transition-state theory on HSE06-D3(BJ)//r2SCAN+rVV10 predicts that the reaction [C7H8N]* + HfCl4 → Cl* + [C7H8N]HfCl3 at a full inhibitor layer of p-toluidine (bound by toluidine + OH* → C7H8N* + H2O; 4.2 per nm²) on amorphous HfO2 with 6.7×10¹⁴ OH/cm² (surface cell area 1.19 nm², p = 10 Pa) (remark: not checked against measurements; an unconfirmed saddle; one patch of a glass that a learned potential made; with estimated vibrations) has a base-10 logarithm of the per-site net rate in s⁻¹ at 150 °C, assuming no competing reactions of -10.4, a base-10 logarithm of the per-site net rate in s⁻¹ at 250 °C, assuming no competing reactions of -8.7 and a base-10 logarithm of the per-site net rate in s⁻¹ at 350 °C, assuming no competing reactions of -7.5. r2SCAN+rVV10 predicts that the reaction [C4H9S]* + CoCp2 → C5H5* + [C4H9S]Co(C5H5) (CoCp2 = bis(cyclopentadienyl)cobalt) at a full inhibitor layer of butanethiol (bound by BuSH → C4H9S* + ½ H2; 5.7 per nm²) on bare Ru(0001) (1.57 nm² cell) (remark: not checked against measurements; from a constrained structure, not a true saddle) has an apparent activation energy relative to the separated reactants of 5.11 eV and an activation barrier relative to the adsorbed state of 5.63 eV.